{"formula": "amorphous GaZnO_x (Ga/Zn = 1/5)", "case": "O atom (bonded to 2 Ga and 1 Zn at 1.86 to 2.00 Å), quenched, defect-free, sample ID 1", "xc": "DFT (r2SCAN)", "remark": "such values missed their lab check; a learned potential made the glass", "¹⁷O QCC (C_Q) [MHz]": 4.15, "electric field gradient asymmetry parameter": 0.26}
{"formula": "InGaZnO4 in a low-density amorphous state at 5.53 g/cm³", "case": "O atom (bonded to 1 Ga and 2 Zn; to 1 Ga and 3 Zn without the defect; 3.57 Å from the defect) at an O vacancy (charge 0; the missing O was bonded to 1 Ga and 3 Zn; nearest metals Zn at 1.7 Å, Ga at 1.8 Å, Zn at 2.2 Å, Zn at 3.3 Å and Zn at 3.5 Å)", "xc": "HSE06 on r²SCAN geometries", "remark": "such values missed their lab check; a learned potential made the glass", "¹⁷O QCC (C_Q) [MHz]": -3.43}